First-principles data

Compound	Case	Theory	Remark	non-dissociative adsorption energy (negative if bound) [eV]
bare TiN(100) surface	bis(ethylcyclopentadienyl)ruthenium adsorbed on a full inhibitor layer of CF3C2H4SH (bound by CF3C2H4SH → C3H4SF3* + ½ H2; 5.6 per nm²), less one molecule per cell,, simulation cell cross-section 1.78 nm²	r²SCAN+rVV10	not checked against measurements	-0.72